{"formula": "KNaLaTaO5", "sg": "P4/nmm", "xc": "DFT (r2SCAN)", "highest infrared-active longitudinal optical mode frequency [cm-1]": 856}
{"formula": "SrSnS3", "sg": "Pnma", "case": "electrons", "xc": "r²SCAN + SOC", "remark": "The undoped crystal's own electrons and holes change the coefficient by 10 μV/K or more up to 10¹⁸ per cm³ at 900 K, and the second set's often at heavier doping and lower temperature too. Those values hang on the gap, and on giving electrons and holes the same relaxation time. r2SCAN usually makes a gap too narrow. HSE06 gives these bands a gap of 1.61 eV", "maximum PF/τ at 300 K [×10¹⁰ W/(m K² s)]": 9.2, "maximum PF/τ at 600 K [×10¹⁰ W/(m K² s)]": 21, "maximum PF/τ at 900 K [×10¹⁰ W/(m K² s)]": 32}
{"formula": "monoclinic AgMg2InSe4", "sg": "Cm, monoclinic", "xc": "r²SCAN+rVV10", "enthalpy of formation [eV per atom]": -0.95}
{"formula": "monoclinic RbLaW2O8", "sg": "C2/m, monoclinic", "xc": "DFT (r2SCAN)", "u_rms(W) along a at 298 K [angstrom]": 0.073, "u_rms(W) along b at 298 K [angstrom]": 0.070, "rms thermal displacement of W atoms parallel to c at 298 K [angstrom]": 0.071, "u_rms(O) along a at 298 K [angstrom]": 0.100, "u_rms(O) along b at 298 K [angstrom]": 0.097, "rms thermal displacement of O atoms parallel to c at 298 K [angstrom]": 0.096}